First-principles data

Within r2SCAN+rVV10, α-W(110) on top of orthorhombic InBr(010), lattice match 2 (remark: this method failed a lab check: work of separation) is found to have an ideal work of separation (W_sep) of 1.04 J m⁻².